Calculated properties

Q: What does DFT-PBE give for MnFeCoNi (P2/m)?
A: The average volume per atom is 11.1 Å^3/atom.

Q: What does DFT-PBE give for KNbO3 (Pm-3m) (-2.4% uniaxial strain along [111]) (remark: doubtful)?
A: The hole conductivity effective mass (directional harmonic mean) is 1.530 mₑ.

Q: What does DFT-r2SCAN give for a sheet of Hf2TiSe3Te3 (+1% biaxial strain in its plane)?
A: The DOS within ~0.2 eV of EF is 0.159 states/eV per atom.

Task: estimate the DFT-PBE result for FeCoPd₂ (F-43m).
Answer: enthalpy of formation 0.10 eV/atom

Task: estimate the PET-OMAD-S (machine-learned potential) result for TaNb₅N₆ (Cm).
Answer: bulk modulus B0 297 GPa

Q: What does DFT-PBEsol give for HfV₃N₄ (Cmmm)?
A: The calculated energy band gap is 0.00 eV.

Q: What does r2SCAN+D3(BJ) give for Hf2TiS3Se3 (Cm)?
A: The lattice parameter along the a axis is 18.81 Å, the lattice parameter b is 3.620 Å, the unit-cell parameter c is 5.992 Å, the ρ is 6.007 g cm⁻³, the average nearest-neighbor distance ⟨dNN⟩ is 2.523 Å and the angle between the a and c axes of the conventional cell is 90.39 degrees.

Task: estimate the DFT-PBE result for TiMo2CrB4 (Amm2) (+1% biaxial strain in the (100) plane).
Answer: DOS within ~0.2 eV of EF 0.531 states/eV per atom, spin polarization P close to the Fermi level 9.12 %, highest spin magnetic moment among all atomic sites 0.511 Bohr magnetons, E_strain 3.503 meV per atom and average in-plane stress (σxx + σyy)/2 (tensile > 0) 5.686 GPa

Q: What does DFT-PBEsol give for SnPbSi2P2As2 (Cm)?
A: The enthalpy of formation is 0.00 eV/atom.

Q: What does revPBE give for hexagonal diamond Sn (P63/mmc) (remark: doubtful)?
A: The DOS within ~0.2 eV of EF is 0.047 states/eV per atom.

Q: What does DFT-r2SCAN give for WN₂ (P-6m2) (ε_[1-100] = -1%, uniaxial)?
A: The lowest ω_opt(Γ) (< 0 if imaginary) is 565.5 cm^-1, the orientationally averaged electronic relative permittivity εr,∞ is 13.21 and the polarization-averaged long-wavelength refractive index is 3.634.

Q: What does PBEsol+U give for CrF₃ (R-3c)?
A: The net spin moment is 0.75 Bohr magnetons per atom.

Q: What does DFT-PBE give for Al₃SbAs₂ (P3m1) (-4.5% (0001) biaxial strain)?
A: The average volume per atom is 24.0 Å^3/atom.

Q: What does PBE0 give for Al₃PAsSb (P3m1)?
A: The calculated min. direct gap is 2.116 eV.

Task: estimate the DFT-PBEsol result for MgZn₃S₃Se (P3m1).
Answer: lattice parameter along the a axis 3.882 Å, unit-cell parameter c 12.77 Å, ρ 3.942 g cm⁻³ and average nearest-neighbor distance ⟨dNN⟩ 2.345 Å

Q: What does PBE+D3(BJ) give for ordered In₀.₂₅Ga₀.₇₅Te (P3m1) (remark: without LO-TO splitting)?
A: The highest-frequency Γ mode without LO–TO splitting is 282 cm^-1.

Q: What does DFT-PBE give for Ni2InBi (Pmn21) (+1.5% biaxial strain in the (010) plane)?
A: The largest In–ligand distance in the first coordination shell is 2.852 Å and the out-of-plane strain normal to (010) is -2.287 %.

Q: What does PW91 give for ordered ZnS₀.₅Se₀.₅ (R3m) (ε_[0001] = +2.4%, uniaxial)?
A: The average volume per atom is 22.0 Å^3/atom.

Task: estimate the MACE-MPA-0 (machine-learned potential) result for HfCoSiGe (Pm) (remark: without LO-TO splitting).
Answer: highest-frequency Γ mode without LO–TO splitting 418 cm^-1

Task: estimate the DFT (LDA) result for ZrS₂ (P6₃/mmc) (remark: doubtful).
Answer: DOS within ~0.2 eV of EF 0.236 states/eV per atom

Task: estimate the PET-MAD-S 1.6 (machine-learned potential) result for Li8PbO6 (R-3) (+6.75% shear strain between [1-100] and [0001]).
Answer: E_strain 7.837 meV per atom and shearing stress 4.143 GPa

Task: estimate the PET-OMat-S (machine-learned potential) result for Ag₃Cu₃Bi₂ (Pmm2).
Answer: lowest ω_opt(Γ) (< 0 if imaginary) 44.15 cm^-1

Task: estimate the DFT-PBE result for MgSnN₂ (P-4m2).
Answer: C33 165.3 GPa, C44 88.77 GPa, Hill-averaged Poisson ratio 0.287, vL (polycrystal) 6.426 km s⁻¹, S-wave velocity of the polycrystalline material 3.513 km s⁻¹ and Debye temperature (elastic) 481.0 K

Q: What does HSE06@PBE give for cubic perovskite CsSnI₃?
A: The calculated energy band gap is 0.83 eV.

Q: What does rev-vdW-DF2 give for W2Mo2Se3Te5 (P3m1)?
A: The lattice parameter along the a axis is 3.447 Å, the unit-cell parameter c is 27.34 Å, the ρ is 8.465 g cm⁻³, the average nearest-neighbor distance ⟨dNN⟩ is 2.644 Å, the smallest first-neighbour distance of tellurium is 2.722 Å and the largest Te–ligand distance in the first coordination shell is 2.731 Å.

Task: estimate the GLLB-SC result for BN (P6₃/mmc) (-1% (0001) biaxial strain).
Answer: electron effective mass 0.72 mₑ

Q: What does DFT-PBEsol give for ScFe₄AlN₂ (P-6m2) (remark: not the ground state)?
A: The enthalpy of formation is -0.14 eV/atom.

Task: estimate the DFT-r2SCAN result for cubic perovskite AlBiO₃ (Pm-3m) (at 10 GPa) (remark: doubtful).
Answer: hole conductivity effective mass (directional harmonic mean) 1.170 mₑ

Q: What does DFT (LDA) give for AgCu₃O₂ (Cmce) ((001) in-plane biaxial strain of +2%, no out-of-plane cell relaxation)?
A: The hole conductivity effective mass (directional harmonic mean) is 0.379 mₑ and the E_strain is 5.189 meV per atom.

Task: estimate the PET-OMAD-S (machine-learned potential) result for WAl (Cmmm).
Answer: average volume per atom 15.1 Å^3/atom

Task: estimate the PET-OMat-S+D3(BJ) (machine-learned potential) result for Sb₂S₃ (R-3m) (+1.2% (0001) biaxial strain) (remark: without LO-TO splitting).
Answer: highest-frequency Γ mode without LO–TO splitting 275 cm^-1

Q: What does DFT-PBEsol give for TiVO₄ (I-4m2)?
A: The average volume per atom is 11.0 Å^3/atom.